DFT results

## tin monoxide (SnO) (Pmn2₁, #31), -1% biaxial strain in the (100) plane
r2SCAN+D3(BJ) results
reciprocal of the direction-averaged inverse hole effective mass: 0.731 m₀

## RuCoSi4 (R-3m), at 15 GPa
GGA-PBEsol results
electronic density of states near the Fermi level (within about 0.4 eV): 0.361 states/eV per atom

## In3Ga2PAs4 (Cm)
GGA-PBEsol results
average volume per atom: 25.3 A^3/atom

## NaO₂I (C2/c, #15)
GGA-PBEsol results
calculated Eg (direct): 0.731 eV

## Rb₂SBr₄ (I4/mmm, #139)
r2SCAN meta-GGA results
remark: doubtful: two programs disagree under PBEsol
reciprocal of the direction-averaged inverse hole effective mass: 6.660 m₀

## Ba₂PdNiSb₂ (P6̄m2, #187)
DFT-LDA results
electronic density of states near the Fermi level (within about 0.2 eV): 0.917 states/eV per atom
maximum site-projected spin moment: 0.000 μB

## MnWP₂ (P6₃/mmc, #194)
r2SCAN meta-GGA results
remark: doubtful
formation energy from the elements: -0.52 eV atom⁻¹

## KTaO₂ (P6₃/mmc, #194)
MACE-MPA-0 (machine-learned potential) results
VRH shear modulus G: 78.62 GPa
VRH Young's modulus: 198.2 GPa
c11: 293.1 GPa
c12: 127.0 GPa
c13: 47.93 GPa
c33: 236.5 GPa

## Ba₄CuAgO₈ (Cmmm, #65)
GGA-PBEsol results
formation energy from the elements: -1.79 eV atom⁻¹

## KSmSe2 (R-3m), +2% uniaxial strain along [11-20], other dimensions held
PET-OMat-S (machine-learned potential) results
E_strained − E_unstrained: 2.647 meV/atom
axial stress under uniaxial loading (tensile positive): 1.358 GPa

## Ag₂SnTiTe₄ (Fmm2, #42)
r2SCAN meta-GGA results
average volume per atom: 33.5 A^3/atom

## VAlO3 (P63/mmc), spins parallel
HSE06 hybrid DFT results
net magnetization: 0.40 Bohr magnetons per atom